compound  system  theory  remark  result
amorphous InGaZnO4 (cooled at 270 K/ps)  O atom (neighbours Zn at 1.93 Å (which has 4 O), Zn at 1.97 Å (3 O), In at 2.01 Å (4 O); 2.52 Å from the defect) at an O vacancy holding one H (charge -1; as H on metal; the missing O was bonded to 2 In, 1 Ga and 1 Zn; nearest metals Zn at 1.8 Å, In at 1.8 Å, Ga at 1.9 Å, In at 2.7 Å and Ga at 3.3 Å)  LAK on r2SCAN geometries  such values missed their lab check; a learned potential made the glass; it may ionize in a larger cell; metals trap two of the electrons, and in HSE06 such forms are almost never as stable as charge +1; includes a lasting rearrangement of the glass; the sign means little, as η is near 1  quadrupole coupling C_Q of ¹⁷O 4.35 MHz; field-gradient asymmetry η 0.91
amorphous In-Zn oxide (In:Zn = 1:3)  O atom (bonded to 2 In and 2 Zn at 1.97 to 2.21 Å), defect-free, quenched sample 2  HSE06 on r2SCAN geometries  such values missed their lab check; a learned potential made the glass; the sign means little, as η is near 1  quadrupole coupling C_Q of ¹⁷O -2.66 MHz
amorphous In-Ga-Zn oxide (In:Ga:Zn = 4:1:1)  O atom (neighbours Ga at 1.86 Å (which has 4 O), Zn at 2.03 Å (4 O), Zn at 2.07 Å (4 O), In at 2.30 Å (4 O); 2.62 Å from the defect) at an O vacancy (charge 0; the missing O was bonded to 1 In, 1 Ga and 2 Zn; nearest metals Ga at 1.6 Å, In at 1.7 Å, Zn at 2.4 Å, Zn at 2.5 Å and Zn at 3.5 Å)  HSE06 on r2SCAN geometries  such values missed their lab check; a learned potential made the glass  quadrupole coupling C_Q of ¹⁷O -3.28 MHz; field-gradient asymmetry η 0.62
amorphous In-Ga-Zn-O (In:Ga:Zn = 5:1:6)  O atom (bonded to 2 In and 1 Zn; 2.90 Å from the defect) at interstitial H (charge +1; as a hydroxyl; nearest metals Zn at 2.3 Å, Zn at 2.5 Å, In at 2.5 Å, In at 2.7 Å and In at 2.9 Å)  LAK on r2SCAN geometries  such values missed their lab check; a learned potential made the glass  quadrupole coupling C_Q of ¹⁷O 4.71 MHz
amorphous form of In2O3  O atom (neighbours In at 2.01 Å (which has 6 O), In at 2.08 Å (5 O), In at 2.10 Å (5 O); 2.43 Å from the defect) at interstitial H (charge -1; as H on metal; nearest metals In at 1.8 Å, In at 1.9 Å, In at 3.2 Å, In at 3.3 Å and In at 3.4 Å)  r2SCAN meta-GGA  such values missed their lab check; a learned potential made the glass; usually not the lowest form at this charge; includes a lasting rearrangement of the glass  quadrupole coupling C_Q of ¹⁷O 4.20 MHz; field-gradient asymmetry η 0.17
amorphous In-Ga-O with In:Ga = 2:1  O atom (bonded to 3 In and 1 Ga at 2.07 to 2.23 Å), pristine, quenched model 2  HSE06 on r2SCAN geometries  such values missed their lab check; a learned potential made the glass  quadrupole coupling C_Q of ¹⁷O -2.34 MHz
amorphous In-Ga-Zn-O (In:Ga:Zn = 4:2:3)  O atom (bonded to 4 In; 3.34 Å from the defect) at an O vacancy holding one H (charge +1; as H on metal; the missing O was bonded to 2 In and 2 Zn; nearest metals Zn at 1.8 Å, Zn at 1.9 Å, In at 2.0 Å, In at 2.6 Å and In at 3.7 Å)  LAK on r2SCAN geometries  such values missed their lab check; a learned potential made the glass  quadrupole coupling C_Q of ¹⁷O 2.30 MHz
amorphous In-Ga-Zn-O (In:Ga:Zn = 2:1:2)  O atom (bonded to 2 In, 1 Ga and 1 Zn at 1.88 to 2.23 Å), pristine, quenched model 1  LAK on r2SCAN geometries  such values missed their lab check; a learned potential made the glass; the sign means little, as η is near 1  quadrupole coupling C_Q of ¹⁷O -2.76 MHz
amorphous In-Ga-O with In:Ga = 3:1  O atom (bonded to 2 In and 1 Ga; 3.04 Å from the defect) at an O vacancy (charge 0; the missing O was bonded to 2 In and 2 Ga; nearest metals Ga at 1.8 Å, In at 1.9 Å, Ga at 2.2 Å, In at 2.7 Å and Ga at 3.3 Å)  LAK on r2SCAN geometries  such values missed their lab check; a learned potential made the glass; it may ionize in a larger cell  quadrupole coupling C_Q of ¹⁷O 4.34 MHz
amorphous In-Ga-O with In:Ga = 1:2  O atom (bonded to 1 In and 2 Ga; 2.66 Å from the defect) at interstitial H (charge +1; as a hydroxyl; nearest metals Ga at 2.3 Å, In at 2.5 Å, In at 2.5 Å, Ga at 2.7 Å and Ga at 2.9 Å)  r2SCAN meta-GGA  such values missed their lab check; a learned potential made the glass  quadrupole coupling C_Q of ¹⁷O 5.00 MHz; field-gradient asymmetry η 0.58
amorphous In-Ga-Zn oxide (In:Ga:Zn = 2:1:1)  O atom (bonded to 3 In and 1 Zn; 3.27 Å from the defect) at interstitial H (charge +1; as a hydroxyl; nearest metals Ga at 2.5 Å, In at 2.6 Å, In at 2.6 Å, Zn at 2.8 Å and In at 2.9 Å)  HSE06 on r2SCAN geometries  such values missed their lab check; a learned potential made the glass  quadrupole coupling C_Q of ¹⁷O -3.86 MHz
amorphous In-Ga-Zn-O (In:Ga:Zn = 1:1:2)  O atom (bonded to 1 In and 3 Zn; 3.92 Å from the defect) at interstitial H (charge -1; as a hydroxyl; nearest metals Zn at 2.4 Å, Zn at 2.5 Å, Zn at 2.6 Å, In at 2.8 Å and Zn at 3.1 Å)  HSE06 on r2SCAN geometries  such values missed their lab check; a learned potential made the glass; it may ionize in a larger cell; metals trap two of the electrons, and in HSE06 such forms are almost never as stable as charge +1; the sign means little, as η is near 1  quadrupole coupling C_Q of ¹⁷O 2.78 MHz
amorphous form of Ga2O3  O atom (bonded to 3 Ga; 2.99 Å from the defect) at an O vacancy holding one H (charge +1; as H on metal; the missing O was bonded to 4 Ga; nearest metals Ga at 1.8 Å, Ga at 2.1 Å, Ga at 2.2 Å, Ga at 2.3 Å and Ga at 3.4 Å)  LAK on r2SCAN geometries  such values missed their lab check; a learned potential made the glass  quadrupole coupling C_Q of ¹⁷O 4.90 MHz
amorphous Ga-Zn-O with Ga:Zn = 1:5  O atom (bonded to 1 Ga and 3 Zn; 2.99 Å from the defect) at an O vacancy holding two H (charge 0; as two H on metals; the missing O was bonded to 4 Zn; nearest metals Zn at 1.7 Å, Zn at 1.8 Å, Zn at 2.8 Å, Zn at 2.9 Å and Zn at 3.7 Å)  r2SCAN meta-GGA  such values missed their lab check; a learned potential made the glass  quadrupole coupling C_Q of ¹⁷O -2.98 MHz; field-gradient asymmetry η 0.17
amorphous In-Zn-O with In:Zn = 5:1  O atom (bonded to 4 In; 3.53 Å from the defect) at an O vacancy holding one H (charge +1; as H on metal; the missing O was bonded to 3 In; nearest metals In at 2.1 Å, In at 2.3 Å, In at 2.5 Å, In at 3.1 Å and In at 3.2 Å)  HSE06 on r2SCAN geometries  such values missed their lab check; a learned potential made the glass  quadrupole coupling C_Q of ¹⁷O 3.18 MHz
amorphous In-Zn-O with In:Zn = 2:1  O atom (bonded to 3 In; 3.88 Å from the defect) at an O vacancy holding one H (charge -1; as H on metal; the missing O was bonded to 3 In; nearest metals In at 2.0 Å, In at 2.0 Å, In at 2.2 Å, In at 3.3 Å and In at 3.8 Å)  HSE06 on r2SCAN geometries  such values missed their lab check; a learned potential made the glass; the structure isn't a minimum in HSE06; it may ionize in a larger cell; metals trap two of the electrons, and in HSE06 such forms are almost never as stable as charge +1; includes a lasting rearrangement of the glass  quadrupole coupling C_Q of ¹⁷O 4.30 MHz
amorphous In-Ga-Zn-O (In:Ga:Zn = 3:1:2)  O atom (bonded to 2 In and 1 Ga; 2.95 Å from the defect) at an O vacancy holding one H (charge -1; as H on metal; the missing O was bonded to 4 In; nearest metals In at 1.9 Å, In at 2.0 Å, In at 2.3 Å, In at 2.3 Å and Ga at 3.5 Å)  HSE06 on r2SCAN geometries  such values missed their lab check; a learned potential made the glass; metals trap two of the electrons, and in HSE06 such forms are almost never as stable as charge +1  quadrupole coupling C_Q of ¹⁷O 5.11 MHz
amorphous In-Ga-Zn oxide (In:Ga:Zn = 2:2:1)  O atom (bonded to 4 In; 2.82 Å from the defect) at interstitial H (charge -1; as H on metal; nearest metals Zn at 1.6 Å, In at 2.0 Å, In at 3.3 Å, Ga at 3.4 Å and In at 3.6 Å)  r2SCAN meta-GGA  such values missed their lab check; a learned potential made the glass; usually not the lowest form at this charge; includes a lasting rearrangement of the glass  quadrupole coupling C_Q of ¹⁷O 1.32 MHz; field-gradient asymmetry η 0.43
amorphous In-Ga-Zn-O (In:Ga:Zn = 1:1:4)  O atom (bonded to 4 Zn; 3.08 Å from the defect) at interstitial H (charge +1; as a hydroxyl; nearest metals Zn at 2.3 Å, Ga at 2.4 Å, Ga at 2.7 Å, Zn at 2.8 Å and Zn at 3.2 Å)  r2SCAN meta-GGA  such values missed their lab check; a learned potential made the glass; includes a lasting rearrangement of the glass  quadrupole coupling C_Q of ¹⁷O -2.62 MHz; field-gradient asymmetry η 0.77
amorphous In-Ga-Zn-O (In:Ga:Zn = 1:3:6)  O atom (bonded to 2 Ga and 1 Zn; 3.44 Å from the defect) at an O vacancy holding one H (charge -1; as H on metal; the missing O was bonded to 1 In and 2 Zn; nearest metals Zn at 1.8 Å, In at 2.1 Å, Zn at 2.8 Å, Zn at 2.8 Å and Zn at 3.0 Å)  HSE06 on r2SCAN geometries  such values missed their lab check; a learned potential made the glass; it may ionize in a larger cell; metals trap two of the electrons, and in HSE06 such forms are almost never as stable as charge +1  quadrupole coupling C_Q of ¹⁷O 5.25 MHz
amorphous In-Ga-Zn-O (In:Ga:Zn = 1:2:1)  O atom (bonded to 2 In and 1 Ga; 3.17 Å from the defect) at interstitial H (charge -1; as a hydroxyl; nearest metals Ga at 2.4 Å, In at 2.5 Å, Ga at 3.0 Å, In at 3.3 Å and Ga at 3.3 Å)  HSE06 on r2SCAN geometries  such values missed their lab check; a learned potential made the glass; metals trap two of the electrons, and in HSE06 such forms are almost never as stable as charge +1; includes a lasting rearrangement of the glass  quadrupole coupling C_Q of ¹⁷O 5.30 MHz
amorphous Ga-Zn-O with Ga:Zn = 2:1  O atom (bonded to 1 Ga and 2 Zn at 1.82 to 1.96 Å), pristine, quenched model 1  r2SCAN with semicore states  such values missed their lab check; a learned potential made the glass  quadrupole coupling C_Q of ¹⁷O -4.44 MHz
amorphous In-Ga-Zn-O (In:Ga:Zn = 1:3:2)  O atom (bonded to 1 In, 1 Ga and 2 Zn; 3.44 Å from the defect) at an O vacancy (charge 0; the missing O was bonded to 2 Ga and 1 Zn; nearest metals Ga at 1.6 Å, Ga at 1.7 Å, Zn at 1.8 Å, Ga at 3.7 Å and Zn at 3.9 Å)  HSE06 on r2SCAN geometries  such values missed their lab check; a learned potential made the glass  quadrupole coupling C_Q of ¹⁷O -1.79 MHz
amorphous Ga-Zn-O with Ga:Zn = 5:1  O atom (bonded to 2 Ga and 2 Zn; 3.20 Å from the defect) at an O vacancy holding two H (charge +2; as one H on metal and a hydroxyl; the missing O was bonded to 2 Ga and 2 Zn; nearest metals Ga at 1.8 Å, Zn at 2.2 Å, Ga at 2.3 Å, Zn at 2.5 Å and Ga at 3.2 Å)  HSE06 on r2SCAN geometries  such values missed their lab check; a learned potential made the glass  quadrupole coupling C_Q of ¹⁷O -2.84 MHz